Simulation summary

r2SCAN+rVV10 run on clean TiN(100), reaction MoCl5 → MoCl4* + Cl* at a full inhibitor layer of butanethiol (bound by BuSH → C4H9S* + ½ H2; 5.6 per nm²), less one molecule per cell,, in-plane cell area 1.78 nm² (remark: other bonds change too; the inhibitors move aside, over an unknown barrier; the reference layer relaxed to a lower form) finished: Bader net atomic charge of the reacting Ti at the saddle point = 1.96 e, Bader net atomic charge of the reacting Mo at the saddle point = 1.24 e, Bader net atomic charge of the reacting Cl at the saddle point = -0.62 e